Simulation summary

At the r2SCAN meta-GGA level, MnGaSi (110) (I4/mmm, tetragonal) (8.3 Å film) (remark: doubtful) shows a mean nearest-neighbour distance of 2.389 angstrom, a film thickness t from the outermost nuclear positions of 6.446 angstrom and a minimum atomic pair distance r_min of 2.329 angstrom.